First-principles data

formula  symmetry  theory  result
Hg2TeO4  #15  r²SCAN+rVV10  mean Bader basin volume (Hg) 26.0 Å³; mean Bader basin volume (Te) 8.7 Å³; mean Bader basin volume (O) 13.8 Å³
La6GeAs2S3  #12  r²SCAN+rVV10  mean Bader basin volume (La) 23.0 Å³; mean Bader basin volume (Ge) 35.0 Å³; mean Bader basin volume (As) 34.3 Å³; mean Bader basin volume (S) 30.0 Å³
AlFeMg14O16  #47  r²SCAN+U  mean Bader basin volume (Mg) 4.5 Å³; mean Bader basin volume (Fe) 11.2 Å³; mean Bader basin volume (Al) 3.3 Å³; mean Bader basin volume (O) 13.8 Å³
Ru6UP4  #187  DFT (r2SCAN)  mean Bader basin volume (U) 18.1 Å³; mean Bader basin volume (Ru) 14.1 Å³; mean Bader basin volume (P) 12.8 Å³
UMgBa2Se5  #36  r²SCAN+rVV10  mean Bader basin volume (Ba) 27.2 Å³; mean Bader basin volume (Mg) 6.7 Å³; mean Bader basin volume (U) 21.1 Å³; mean Bader basin volume (Se) 36.9 Å³
Sn3Ti5S  #193  DFT (r2SCAN)  mean Bader basin volume (Ti) 11.9 Å³; mean Bader basin volume (Sn) 27.5 Å³; mean Bader basin volume (S) 18.4 Å³
Sc3PdSe  Cmcm  DFT (r2SCAN)  mean Bader basin volume (Sc) 13.8 Å³; mean Bader basin volume (Pd) 36.1 Å³; mean Bader basin volume (Se) 29.0 Å³
NiTe6O13  R-3  r²SCAN+U  mean Bader basin volume (Ni) 9.4 Å³; mean Bader basin volume (Te) 16.4 Å³; mean Bader basin volume (O) 13.6 Å³
SnRh3  #139  DFT (r2SCAN)  mean Bader basin volume (Rh) 15.4 Å³; mean Bader basin volume (Sn) 14.3 Å³
SnMnCs2Cl6  #225  r²SCAN+U+rVV10  mean Bader basin volume (Cs) 38.3 Å³; mean Bader basin volume (Mn) 11.1 Å³; mean Bader basin volume (Sn) 20.8 Å³; mean Bader basin volume (Cl) 31.6 Å³
AlAu8Ti2  #71  DFT (r2SCAN)  mean Bader basin volume (Ti) 9.9 Å³; mean Bader basin volume (Au) 20.4 Å³; mean Bader basin volume (Al) 6.5 Å³
Mn2FeRh3  P4/mmm  DFT (r2SCAN)  mean Bader basin volume (Mn) 10.5 Å³; mean Bader basin volume (Fe) 10.2 Å³; mean Bader basin volume (Rh) 17.2 Å³